Formula  Case  Functional  Remark  Re 4f core-level shift with respect to Re_Mo in the +1 charge state [eV]  Initial-state component of the Re 4f XPS chemical shift, referenced to rhenium substituting for molybdenum in the +1 charge state [eV]  Final-state relaxation contribution to the Re 4f BE shift (reference: Re on the Mo sublattice at charge +1) [eV]
2H-MoS2  C-on-S substitution adjacent to a Re-on-Mo substitution, 2H polytype, at the measured lattice, charge +1, atom: Re with 1 C at 2.01 Å and 5 S at 2.39 to 2.40 Å, part of the defect  r2SCAN ΔSCF  such values missed their lab check, which had only other elements; the frozen core may make Re's shifts too large  -0.17  -0.19  0.02